Simulation summary

[PBEsol+D3(BJ)] monoclinic Hg₃Cd₂STe₄ (Cm) (remark: doubtful: it includes the strain energy of another functional's geometry): E_f = -0.16 eV/atom
[DFT-LDA] Mg2Hg2Se3Te (P3m1): E_f = -0.63 eV/atom
[GGA-PBEsol] hexagonal HgSrSi (P6₃/mmc): E_f = -0.48 eV/atom
[DFT-LDA] monoclinic Ga₅P₂AsBi₂ (C2): E_f = -0.19 eV/atom
[r2SCAN+SOC] tetragonal Zn₂AuRhPt₂ (I4/mmm): E_f = -0.32 eV/atom
[GGA-PBEsol] hexagonal SnTi₄PN₂ (P6̄m2): E_f = -1.41 eV/atom
[HSE] trigonal Al₆P₂AsSb₃ (P3m1): E_f = -0.42 eV/atom
[vdW-DF-cx] orthorhombic Ir₂RuW (Ama2) (remark: doubtful: it includes the strain energy of another functional's geometry): E_f = -0.33 eV/atom